First-principles data

compound; space group; case; method; mean atomic volume [Å3/atom]
cubic CoRhBi; F4̄3m; -; r2SCAN+rVV10; 18
monoclinic RuNbO₅; P2₁/c; -; r2SCAN+rVV10; 11
rhombohedral Ti₂Mn₃Si; R3̄m; -; DFT-r2SCAN; 14
orthorhombic Cs₆BeGe₈; Fmm2; -; DFT-HSE06; 36
tetragonal CoPb; P4/nmm; -; DFT-r2SCAN; 21
tetragonal CaYFeO₄; P4/nmm; -; r2SCAN+U; 12
ZrSi3; P4/mmm; -; DFT-r2SCAN; 16
triclinic Cu₂Mo₂O₅; P1̄; -; DFT-r2SCAN; 12
Cu2HgSn2O4; P21/c; -; r2SCAN+rVV10; 13
cubic PtGe₃; Pm3̄m; -; DFT-r2SCAN; 18
Heusler Cu₂ZrAl; -; -; DFT-r2SCAN; 15
cubic Ti₃Si; Pm3̄n; -; DFT-r2SCAN; 16
tetragonal SrFeAsO; I4̄m2; -; DFT-r2SCAN; 18
hexagonal Fe₃In₂GaO₉; P6₃/mcm; -; r2SCAN+U; 11
triclinic TcClF₃; P1̄; -; r2SCAN+rVV10; 18
monoclinic Y₂BiNiO₆; P2₁; -; r2SCAN+U+rVV10; 13
rhombohedral Y₂ZnNiSe₅; R3m; -; r2SCAN+rVV10; 25
orthorhombic MgIn₃; Cmce; -; DFT-r2SCAN; 25
Ta3BC2; I41/amd; -; DFT-r2SCAN; 11
orthorhombic CuSi₂P₃; Imm2; spin-restricted; DFT-r2SCAN; 18
orthorhombic K₃Na₂SiP₃; Cmce; -; LAK; 25
rhombohedral MgGeBi₂; R3̄m; -; r2SCAN+rVV10; 29
BiTa2S7; P-1; -; r2SCAN+rVV10; 22
orthorhombic Rh₂SbTe₆; Pmn2₁; -; r2SCAN+rVV10; 27